Simulation summary

| formula | symmetry | case | method | cell volume per atom [A^3/atom] |
|---|---|---|---|---|
| LaYO3 | R-3 | +0.75% biaxial strain in the (11-20) plane | HSE06 | 16.1 |